Simulation summary

MoSeTe (P-3m1), sheet, 1 layer / LDA (remark: doubtful) / ionization energy 5.00 eV
YScAlN3 (P3m1), (11-20) surface, 7.9 Å film / PBEsol / ionization energy 3.17 eV